At the MS2 level, SrCd$_{2}$Sb$_{2}$ in P-3m1, trigonal shows a calculated direct band gap of 0.22 eV.